First-principles data

The initial uptake of (2,4-dimethylpentadienyl)(ethylcyclopentadienyl)ruthenium after the inhibitor bis(dimethylamino)dimethylsilane (100 Pa; a layer with a one-molecule gap in each cell wherever it stays) on Ru(0001) (clean) vs. a-SiO₂ (4.1 OH nm⁻²) (partial pressure of the precursor: 10 Pa) was studied in transition-state theory on r2SCAN+rVV10 (no better than guessing on published processes) (remark: this method missed its lab check on sticking probabilities; first steps on ideal surfaces, not a film's selectivity; one patch of a glass that a learned potential made; the slab has a lower form; this approach missed its lab check on selectivity; uptake on Ru(0001) may be too high; uptake on SiO2 is rough), where its log10 of the ratio of the uptake rate on Ru(0001) to that on SiO₂ at 150 °C equals 12.7, its log10 of the ratio of the uptake rate on Ru(0001) to that on SiO₂ at 250 °C equals 10.1 and its log10 of the ratio of the uptake rate on Ru(0001) to that on SiO₂ at 350 °C equals 8.7.